silver aluminum sulfide (AgAlS2) (P3m1), (11-20) in-plane biaxial strain of -1.6% by HSE12 => theoretical minimum vertical band gap 3.490 eV [observed: unstrained AgAlS2 (chalcopyrite, I-42d): band gap = 3.13 eV]
NaRuF6 (R-3) by r²SCAN+SOC => largest local spin magnetic moment μ_spin 2.185 Bohr magnetons, magnitude of the largest atomic orbital magnetic moment 0.032 Bohr magnetons
Si3Ge2Sn (I-4m2) by PBEsol => elastic constant C44 56.08 GPa, Poisson's ratio ν_H in the Hill approximation 0.245, calculated Vickers hardness (empirical relation) 6.850 GPa, aggregate compressional wave velocity V_P 5.657 km s⁻¹, S-wave velocity of the polycrystalline material 3.288 km s⁻¹, Debye temperature from elastic constants 382.1 K
Zr2PdSi2 (P4/mbm) by rSCAN => cell volume per atom 17 Å³/atom
Ga3AlPAs3 (R3m), at 6 gigapascals by PBEsol (remark: without LO-TO splitting) => highest phonon wavenumber at q = 0 (without LO–TO splitting) 407 cm⁻¹
TiWPtAl3 (Amm2) by HSE06 => E_f -0.6 eV per atom
θ-alumina by PBEsol => lowest optical phonon frequency at Γ (imaginary shown as negative) 186.0 cm⁻¹, Tr(κ_L)/3 at room temperature 34.59 W/m·K, lattice thermal conductivity (κ_xx + κ_yy + κ_zz)/3 at room temperature with one isotope per element 34.65 W/m·K [observed: Al2O3 (phase not stated): thermal conductivity = 36 W/(m K) (alumina)]
CaCoCu2 (R3m) by r2SCAN => cell volume per atom 18 Å³/atom
RbCrF6 (R-3), (0001) in-plane biaxial strain of -2.4% by HSE06 => theoretical electronic band gap 2.9 eV
FeCo2Pd (P4mm) by PBEsol => E_f 0.0 eV per atom
Na2MoOBr5 (I4mm) by PBEsol+DMFT (remark: not the ground state) => theoretical electronic band gap 0.5 eV
ScRuGa (Cmcm) by PBEsol => lowest optical phonon frequency at Γ (imaginary shown as negative) 116.0 cm⁻¹
Mg4Si3GeN8 (P1) by HSEsol (remark: doubtful: it includes the strain energy of another functional's geometry) => formation energy referenced to the Pna21 phases of MgSiN2 and MgGeN2 3.354 meV atom⁻¹
Hf3ZrH8 (I4/mmm) by PET-OMAD-S (machine-learned potential) => E_f -0.6 eV per atom
RbKZrF6 (P312) by PBEsol (remark: doubtful) => hole eff. mass (directional harmonic avg.) 5.959 m_0
half-Heusler magnesium silver antimonide by MN15-L => electronic density of states near the Fermi level (within about 0.4 eV) 0.134 states/eV per atom
Ti5Ir3 (P4/mmm) by PBEsol => electronic density of states near the Fermi level (within about 0.2 eV) 0.675 states/eV per atom, Hill-averaged shear modulus G_H 65.32 GPa, Young's modulus (Voigt–Reuss–Hill average) 177.2 GPa, elastic constant C11 239.8 GPa, elastic constant C12 200.8 GPa, elastic constant C13 175.9 GPa
CaCu2GeSi (I4mm) by PBEsol => cell volume per atom 16 Å³/atom
AlN (P42/mnm), +2% biaxial strain in the (110) plane by MEAM (force field) (remark: doubtful: it relaxed to a cell whose proportions differ from the given one's by over 8%) => E_strain 9.931 meV atom⁻¹, average in-plane stress (tensile positive) 7.165 GPa
LaCoAl5 (P4/mmm), at 4.5 gigapascals by HSE06 => electronic density of states near the Fermi level (within about 0.2 eV) 0.207 states/eV per atom
Rb3TaS2Se2 (Fmm2) by r²SCAN+D3(BJ) => electron effective mass 1.06 m_0
IrAlS (Pmn21) by PBEsol (remark: doubtful) => static dielectric constant ε_0 26
CdAl3N (Pm-3m) by PBEsol => E_f 0.1 eV per atom
Na2Li2SrP2 (R-3m) by PET-OMAD-S (machine-learned potential) => cell volume per atom 20 Å³/atom